| Compound | Space group | Method | Result |
|---|---|---|---|
| NbZrO₄F | P222₁ | r2SCAN | Nb–O nearest-neighbor distance 1.76 Å; Zr–O nearest-neighbor distance 2.03 Å; Zr–F nearest-neighbor distance 2.08 Å |
| CrZnCs₂S₄ | Fddd | r2SCAN+rVV10 | Cr–S nearest-neighbor distance 2.19 Å; Zn–S nearest-neighbor distance 2.32 Å; Cs–S nearest-neighbor distance 3.54 Å |
| Pt₃RhNiW | Cmcm | r2SCAN | Ni–Pt nearest-neighbor distance 2.64 Å; Rh–Pt nearest-neighbor distance 2.66 Å; W–Pt nearest-neighbor distance 2.72 Å |
| Al₄Ta₂C₅ | R-3m | r2SCAN | Al–C nearest-neighbor distance 1.91 Å; Ta–C nearest-neighbor distance 2.23 Å |